Simulation summary

| crystal | functional | net magnetic moment μ [μB/atom] |
|---|---|---|
| MnP-type RhAs | r2SCAN meta-GGA | 0.00 |